First-principles data

[HSE06] a Si vacancy near the interface of HfSiO4 on Si(001), 4.6 Å into the Si from interface 1, the upper (001) face of Si against HfSiO4, at a site bonded to 4 Si (remark: one site in one model; a nearby site is lower; a lower state of another sort isn't counted; not converged with the cell's size; this method missed its lab check; includes rebonding): vertical CTL (0 → -1) referenced to the Si VBM = 1.15 eV, ionic relaxation energy in charge state -1 after a vertical transition from charge state 0 = 0.36 eV, vertical CTL (-1 → 0) referenced to the Si VBM = 0.33 eV, ionic relaxation energy in charge state 0 after a vertical transition from charge state -1 = 0.46 eV, configuration-coordinate difference ΔQ between the 0 and -1 charge states = 6.5 amu^½ Å
[HSE06] O interstitial close to the Si(001)/SiO₂ interface, bonded to 2 Si (charge +2) or 2 Si (charge -2), 0.4 Å into Si from interface 1 (remark: one site in one model; one charge is only metastable; includes a wider rearrangement of the stack; its rebonding leaves an atom further out short of a bond; this method missed its lab check): vertical CTL (-1 → -2) referenced to the Si VBM = 1.51 eV, ionic relaxation energy in charge state -2 after a vertical transition from charge state -1 = 0.22 eV, configuration-coordinate difference ΔQ between the -1 and -2 charge states = 2.4 amu^½ Å